* F3HMgRb2, (100) slab, about 10 Å thick ({100} on the underlying tetragonal axes), with K for the outermost Rb: HSE06 electron affinity 0.68 eV
* InGa3Se4, neutral Se vacancy (site 2 of 4) in a sheet, 32-atom cell: LDA electron affinity 4.69 eV
* As2Ge2Sr, two-dimensional (2D) nanosheet: revTPSS electron affinity 3.71 eV
* SrZn2P2 (strontium zinc phosphide) (space group P-3m1, no. 164), (11-20) slab, 6.1 Å film: HSE06 electron affinity 2.76 eV
* CoVO4 (cobalt vanadium oxide) (space group C2/m, no. 12), (1 0 0) slab, 11.0 Å film: r²SCAN+rVV10 electron affinity 7.31 eV
* F6GeSr(1 1 0) slab (space group Fm-3m, no. 225), 5.9 Å film: HISS electron affinity 2.42 eV
* alpha-Li2O(3 1 1) slab, 13.8 Å film: HSE06 electron affinity 1.17 eV
* SrGa2Si2 (space group P-3m1), (11-20) surface, 4.2 Å film: PBEsol electron affinity 3.54 eV
* KAgF6 (potassium silver fluoride) (space group R-3m, no. 166), (11-20) slab, 3.8 Å film: LDA electron affinity 8.44 eV
* Rb2ZrBr6 (rubidium zirconium bromide), (111) slab, about 12 Å thick (on the ordered crystal's own axes): PBEsol electron affinity 3.56 eV
* K2NaSbO4 (space group I-4), (100) surface, 9.2 Å film: HSE06 electron affinity 2.87 eV
* YInGaN3 (yttrium indium gallium nitride) (space group P21, no. 4), (0 0 1) slab, 10.6 Å film: r²SCAN+SOC electron affinity 2.17 eV